crystal	symmetry	method	remark	result	lab value
AlAuTi	#187	DFT (r2SCAN)	-	volume 16.6 Å³/atom	-
Li2CaBi2	I4/mmm	r²SCAN+rVV10	-	formation energy -0.64 eV/atom	-
Ra4Ba	I4/m	DFT (r2SCAN)	-	density 4.88 g/cm³; cohesive energy 1.58 eV/atom	-
BCoTh	#129	DFT (r2SCAN)	-	formation energy -0.38 eV/atom	-
elpasolite-type F6FeK2Li	-	PBEsol, quasi-harmonic to first order	-	mean linear thermal expansion at 300 K by PBEsol 38.1 10⁻⁶/K; mean Grüneisen parameter at 300 K by PBEsol 1.88; thermal pressure coefficient at 300 K by PBEsol 5.32 MPa/K	-
BiS2SbTe	#160	r²SCAN+rVV10	-	magnetic moment 0.00 μB/atom	-
CuAu-type CuGaTe2	-	hybrid DFT (HSE06)	-	calculated band gap 0.69 eV	CuGaTe2 (chalcopyrite, I-42d): band gap = 1.23 eV
Br6Cd2Hg	#162	the Wannier-Mott model (on r²SCAN's masses and permittivity)	-	binding energy of the exciton by the Wannier-Mott model 0.232 eV; radius of the exciton by the Wannier-Mott model 7.4 Å	-
CFN2Sc	#47	hybrid DFT (HSE06)	-	calculated band gap 4.06 eV	-
Br6InSb	#5	hybrid DFT (HSE06)	-	calculated band gap 2.87 eV	-
As2MgO4	#135	hybrid DFT (HSE06)	-	volume 14.1 Å³/atom	-
BrF3	Cmc21	r²SCAN with independent particles and HSE06's gap, where absorption reaches 1 per μm	by direct transitions alone, 0.61 eV above the indirect gap	photon energy at which absorption reaches 1 per μm 4.73 eV	-
AuLiNb2O6	#146	r²SCAN+rVV10	-	volume 11.5 Å³/atom	-
Br3Cl3Li4Na2	#8	DFT (r2SCAN)	-	calculated least direct gap 5.42 eV	-
ReTe2Zr6	#189	DFT (r2SCAN)	-	density 8.34 g/cm³; energy above competing phases 20 meV/atom; cohesive energy 5.69 eV/atom; states at Fermi level 0.92 per eV per atom	-
ClSSc	#59	rev-vdW-DF2	-	density 2.71 g/cm³; energy above competing phases 0 meV/atom	-
GeHgNa2O4	#82	hybrid DFT (HSE06)	-	calculated least direct gap 3.06 eV	-
Na8HfMo6O24	P21/c	hybrid DFT (HSE06)	-	calculated band gap 5.56 eV	-
wurtzite-stannite Cu2HgSe4Si	-	r²SCAN, of the electrons alone, at long wavelengths	-	refractive index 3.242; birefringence 0.125	-
PbTa2O6	P4/m	hybrid DFT (HSE06)	-	calculated least direct gap 4.44 eV; calculated band gap with spin-orbit coupling 4.10 eV; density 8.79 g/cm³; energy above competing phases 21 meV/atom	-
Te3I4Br4	C2/m	optB86b-vdW	-	volume 37.9 Å³/atom	-
Al3W	#12	DFT (r2SCAN)	-	density 7.35 g/cm³; cohesive energy 4.89 eV/atom; states at Fermi level 0.038 per eV per atom	-
Li2N2Si	#137	r²SCAN+rVV10	-	volume 8.3 Å³/atom	-
AgS2Y	#166	DFT (r2SCAN)	-	static dielectric constant 25.0	-